Simulation summary

Task: estimate the r2SCAN+rVV10 result for ZrNbTe4 in P2/m, monoclinic.
Answer: field gradient Vzz (Zr) -5.95 ×10²¹ V/m², field gradient's asymmetry (Zr) 0.25, quadrupole coupling size (Zr) 25.3 MHz, highest NQR line (Zr) 7.51 MHz, field gradient Vzz (Nb) -6.72 ×10²¹ V/m² and field gradient's asymmetry (Nb) 0.33

Task: estimate the r2SCAN result for La2TaVN5 in P21, monoclinic.
Answer: nearest neighbours (V–N) 1.73 Å, nearest neighbours (Ta–N) 1.92 Å and nearest neighbours (La–N) 2.49 Å

Q: What does r2SCAN+U give for NiSiF6 in P-31c, trigonal?
A: The formation energy is -2.99 eV/atom.

Q: What does r2SCAN give for CoRhTe6 in R-3, rhombohedral?
A: The field gradient Vzz (Co) is -0.82 ×10²¹ V/m², the field gradient's asymmetry (Co) is 0.00, the quadrupole coupling size (Co) is 8.35 MHz, the highest NQR line (Co) is 1.79 MHz, the field gradient Vzz (Rh) is -2.31 ×10²¹ V/m² and the field gradient's asymmetry (Rh) is 0.00.